We ran r²SCAN on VMn2Te4 [C2/m, monoclinic] (remark: metallic, and in good metals electrons carry most of the heat) and found that its ratio of bulk modulus to shear modulus is 2.12, its speed of sound (longitudinal) is 3.73 km/s, its transverse sound velocity is 2.01 km/s, its average elastic wave velocity v_m is 2.24 km/s, its θ_D is 227 K and its theoretical minimum κ_L is 0.50 W m⁻¹ K⁻¹.